r²SCAN+U run on La7Mo7O30 (R-3) finished: enthalpy of formation = -2.8 eV per atom
r2SCAN run on CsAgI2 (C2/c) finished: enthalpy of formation = -1.0 eV per atom
r²SCAN+rVV10 run on CoFeSe3 (C2/m) finished: enthalpy of formation = -0.3 eV per atom
r2SCAN run on Mn3FeNi4 (I4/mmm) finished: enthalpy of formation = -0.2 eV per atom
r2SCAN run on Ti2Cu3Al (P6_3/mmc) finished: enthalpy of formation = -0.3 eV per atom
r²SCAN+U run on GdMo5O8 (P2_1/c) finished: enthalpy of formation = -2.0 eV per atom
r2SCAN run on Ba2Mn2O5 (P1) finished: enthalpy of formation = -2.5 eV per atom
r²SCAN+U run on Ti2Ge2O5 (P-4m2) finished: enthalpy of formation = -2.5 eV per atom
r2SCAN run on TlGeSe3 (Cc) finished: enthalpy of formation = -0.4 eV per atom
r2SCAN run on ThPaZr2Sb2 (I4mm) finished: enthalpy of formation = -0.6 eV per atom
r2SCAN run on ScGaO2 (C2/m) finished: enthalpy of formation = -2.8 eV per atom
r2SCAN run on LaZnO2 (P-3m1) finished: enthalpy of formation = -2.6 eV per atom
r²SCAN+rVV10 run on LiYZn2S4 (P-3m1) finished: enthalpy of formation = -1.5 eV per atom
r2SCAN run on MnAl2B6 (R-3m) finished: enthalpy of formation = -0.1 eV per atom
r2SCAN run on Co2Pd5TlAs2 (I4/mmm) finished: enthalpy of formation = -0.2 eV per atom
r2SCAN run on Nb2MoO6 (P-42_1m) finished: enthalpy of formation = -2.6 eV per atom